DFT results

r²SCAN gives an O atom (bonded to 2 In and 1 Ga at 1.80 to 2.19 Å) in In-Ga-O in the amorphous phase (In:Ga at. ratio 2:1) (undefected host, quenched structure no. 1) (remark: such values missed their lab check; a learned potential made the glass) a ¹⁷O quadrupole coupling constant (C_Q) of 5.03 MHz and a ηQ of 0.23. optB88-vdW//rev-vdW-DF2 gives the elementary step SiH2CH3* → SiHCH3* + H* on Si-terminated MoSi2(10-11) (hexagonal phase) (remark: not checked against measurements) a reaction energy E_rxn, non-interacting separate adsorbates of -0.36 eV.